Calculated properties

tetragonal MgGaAlSnN4 (space group I-4, No. 82) by DFT-r2SCAN => ρ 5.00 g/cc, E_compound − E_competing phases 37 meV atom⁻¹, cohesive energy 4.60 eV per atom
monoclinic Nb11VB12 (space group Pm, No. 6) by DFT-r2SCAN => ρ 7.39 g/cc, E_compound − E_competing phases 24 meV atom⁻¹, cohesive energy 7.05 eV per atom, DOS(E_F) 0.20 per eV per atom
trigonal Hf2Sn2C (space group P-3m1, No. 164) by DFT-r2SCAN => ρ 9.76 g/cc, cohesive energy 5.83 eV per atom, DOS(E_F) 0.743 per eV per atom
Heusler ScCu2Al by DFT-r2SCAN => ρ 5.66 g/cc, E_compound − E_competing phases -17 meV atom⁻¹, cohesive energy 4.29 eV per atom, DOS(E_F) 0.37 per eV per atom
hexagonal Cu3ScAl2O6 (space group P63/mcm, No. 193) by DFT-r2SCAN => ρ 4.94 g/cc, cohesive energy 5.68 eV per atom
KCuNpS3 (space group Cmcm) by DFT-r2SCAN => ρ 5.07 g/cc, E_compound − E_competing phases -70 meV atom⁻¹, cohesive energy 4.54 eV per atom
CsSn15Te15I (space group P1) by DFT-r2SCAN => ρ 5.93 g/cc, E_compound − E_competing phases 51 meV atom⁻¹, cohesive energy 2.96 eV per atom
orthorhombic ZrZnSb2 (space group Pmmn, No. 59) by DFT-r2SCAN => ρ 7.42 g/cc, E_compound − E_competing phases 7 meV atom⁻¹, cohesive energy 3.54 eV per atom, DOS(E_F) 0.38 per eV per atom
monoclinic Tl2Ge7S8 (space group P21/c, No. 14) by vdW-DF3-opt2 => ρ 5.09 g/cc, E_compound − E_competing phases 35 meV atom⁻¹
tetragonal PdCu3Sb2 (space group P-4m2, No. 115) by DFT-r2SCAN => ρ 8.95 g/cc, cohesive energy 3.57 eV per atom, DOS(E_F) 0.318 per eV per atom
RbHf9N10 (space group P-6m2) by DFT-r2SCAN => ρ 12.25 g/cc, E_compound − E_competing phases 23 meV atom⁻¹, cohesive energy 7.09 eV per atom, DOS(E_F) 0.18 per eV per atom
Ni6Pt5 (space group P1) by DFT-r2SCAN => ρ 15.39 g/cc, E_compound − E_competing phases 31 meV atom⁻¹, cohesive energy 5.21 eV per atom, DOS(E_F) 0.73 per eV per atom
orthorhombic Lu5Co6Ni5 (space group Imm2, No. 44) by DFT-r2SCAN => ρ 10.98 g/cc, E_compound − E_competing phases 41 meV atom⁻¹, cohesive energy 4.86 eV per atom, DOS(E_F) 0.61 per eV per atom
tetragonal MgZn2CrN4 (space group I-42m, No. 121) by DFT-r2SCAN => ρ 4.77 g/cc, E_compound − E_competing phases 9 meV atom⁻¹, cohesive energy 3.88 eV per atom
CaCo7F16 (space group I422) by DFT-HSE06 => ρ 4.75 g/cc, E_compound − E_competing phases 73 meV atom⁻¹
rhombohedral Sc2AsTe (space group R-3m, No. 166) by DFT-r2SCAN => ρ 5.29 g/cc, E_compound − E_competing phases 38 meV atom⁻¹, cohesive energy 4.81 eV per atom, DOS(E_F) 0.47 per eV per atom